Calculated properties

PbZnO2 (P4mm), sheet, 2 layers by LDA => cleavage energy 0.58 J/m²